Computed values

Sc4Bi3Sb (P2/c) by r²SCAN+rVV10 -> ⟨q_Bader⟩(Sc) 1.56 e, ⟨q_Bader⟩(Bi) -1.53 e, ⟨q_Bader⟩(Sb) -1.65 e
CsReBr4 (Pbca) by r²SCAN+rVV10 -> ⟨q_Bader⟩(Cs) 0.85 e, ⟨q_Bader⟩(Re) 1.09 e, ⟨q_Bader⟩(Br) -0.49 e
vanadium dioxide (VO2) (Pnma) by r²SCAN+U -> ⟨q_Bader⟩(V) 2.18 e, ⟨q_Bader⟩(O) -1.09 e
Sr5Ca3MnFe7O24 (Cm) by r²SCAN+U -> ⟨q_Bader⟩(Sr) 1.62 e, ⟨q_Bader⟩(Ca) 1.64 e, ⟨q_Bader⟩(Mn) 1.97 e, ⟨q_Bader⟩(Fe) 1.97 e, ⟨q_Bader⟩(O) -1.20 e
Li2NiPdH6 (Fm-3m) by r2SCAN -> ⟨q_Bader⟩(Li) 0.91 e, ⟨q_Bader⟩(Ni) 0.20 e, ⟨q_Bader⟩(Pd) -0.08 e, ⟨q_Bader⟩(H) -0.32 e
Sr2YIn3 (Cmmm) by r2SCAN -> ⟨q_Bader⟩(Sr) 1.27 e, ⟨q_Bader⟩(Y) 1.47 e, ⟨q_Bader⟩(In) -1.34 e
strontium selenate (SrSeO4) (I4_1/amd) by r2SCAN -> ⟨q_Bader⟩(Sr) 1.71 e, ⟨q_Bader⟩(Se) 3.01 e, ⟨q_Bader⟩(O) -1.18 e
NaCeVO5 (C2/c) by r2SCAN -> ⟨q_Bader⟩(Na) 0.91 e, ⟨q_Bader⟩(Ce) 2.43 e, ⟨q_Bader⟩(V) 2.26 e, ⟨q_Bader⟩(O) -1.12 e
Sr2Fe2O5 (Pbcm) by r²SCAN+U -> ⟨q_Bader⟩(Sr) 1.60 e, ⟨q_Bader⟩(Fe) 1.80 e, ⟨q_Bader⟩(O) -1.36 e
Sc8P3Se4 (C2/m) by r2SCAN -> ⟨q_Bader⟩(Sc) 1.51 e, ⟨q_Bader⟩(P) -1.99 e, ⟨q_Bader⟩(Se) -1.53 e
MgNiGe2 (P4/nmm) by r2SCAN -> ⟨q_Bader⟩(Mg) 1.61 e, ⟨q_Bader⟩(Ni) -0.77 e, ⟨q_Bader⟩(Ge) -0.42 e
Nb2VRh9 (P4/mmm) by r2SCAN -> ⟨q_Bader⟩(Nb) 1.50 e, ⟨q_Bader⟩(V) 1.29 e, ⟨q_Bader⟩(Rh) -0.48 e
MgGaAl (Pnma) by r2SCAN -> ⟨q_Bader⟩(Mg) 1.55 e, ⟨q_Bader⟩(Ga) -2.52 e, ⟨q_Bader⟩(Al) 0.96 e
TlZnGaO4 (R3m) by r2SCAN -> ⟨q_Bader⟩(Tl) 1.63 e, ⟨q_Bader⟩(Zn) 1.33 e, ⟨q_Bader⟩(Ga) 1.96 e, ⟨q_Bader⟩(O) -1.23 e
Mg5In (Cmmm) by r2SCAN -> ⟨q_Bader⟩(Mg) 0.68 e, ⟨q_Bader⟩(In) -3.39 e
LaCuAuGa2 (Imm2) by r2SCAN -> ⟨q_Bader⟩(La) 1.59 e, ⟨q_Bader⟩(Cu) -0.32 e, ⟨q_Bader⟩(Au) -1.00 e, ⟨q_Bader⟩(Ga) -0.13 e
CaAg2Si2 (P4/nmm) by r2SCAN -> ⟨q_Bader⟩(Ca) 1.43 e, ⟨q_Bader⟩(Ag) -0.56 e, ⟨q_Bader⟩(Si) -0.16 e
VPd5Zn4 (P4/mmm) by r2SCAN -> ⟨q_Bader⟩(V) 1.04 e, ⟨q_Bader⟩(Pd) -0.57 e, ⟨q_Bader⟩(Zn) 0.46 e
Mg2PtAu (P4/mmm) by r2SCAN -> ⟨q_Bader⟩(Mg) 1.63 e, ⟨q_Bader⟩(Pt) -1.79 e, ⟨q_Bader⟩(Au) -1.46 e
ZnHPO4·H2O (P-1) by r²SCAN+rVV10 -> ⟨q_Bader⟩(Zn) 1.45 e, ⟨q_Bader⟩(H) 0.65 e, ⟨q_Bader⟩(P) 3.88 e, ⟨q_Bader⟩(O) -1.46 e
SrSn(AsO4)2 (C2/m) by r2SCAN -> ⟨q_Bader⟩(Sr) 1.72 e, ⟨q_Bader⟩(Sn) 2.68 e, ⟨q_Bader⟩(As) 2.85 e, ⟨q_Bader⟩(O) -1.26 e
InVF3 (C2/m) by r²SCAN+U+rVV10 -> ⟨q_Bader⟩(In) 0.86 e, ⟨q_Bader⟩(V) 1.61 e, ⟨q_Bader⟩(F) -0.82 e
Bi3BO6 (Pnma) by r2SCAN -> ⟨q_Bader⟩(Bi) 1.93 e, ⟨q_Bader⟩(B) 2.41 e, ⟨q_Bader⟩(O) -1.37 e
ScZrAu2Zn2 (P-3m1) by r2SCAN -> ⟨q_Bader⟩(Sc) 1.57 e, ⟨q_Bader⟩(Zr) 1.49 e, ⟨q_Bader⟩(Au) -1.51 e, ⟨q_Bader⟩(Zn) -0.02 e